Calculated properties

## bare (100) face of TiN, surface Ti atom (bonded to 5 N, and to I of the adsorbate; level with the adsorbate-free surface's top heavy atom; one of 2 alike) beside intact adsorbed SiH2I2, coverage 0.86 per nm²
PBEsol ΔSCF on r2SCAN+rVV10 geometries results
remark: its lab check passed, but had no case like this; partly dissociated, with a bond stretched by over 18%; its calibration, in a metal, may not carry over
Ti 2p3/2 binding energy (referenced to the Fermi level, calibrated to one measured line): 454.95 eV